* Si dangling bond (two C, one N back bonds) with the Si exchanged for P, near the nitrided SiO2–4H-SiC(11-20) interface, interface 1, 0.7 Å inside the 4H-SiC: HISS (remark: one site in one model; shallow levels aren't counted) stable charge state q at EF = EV (4H-SiC) 1 e, thermodynamically stable charge state with the Fermi level at the 4H-SiC CBM 0.00 e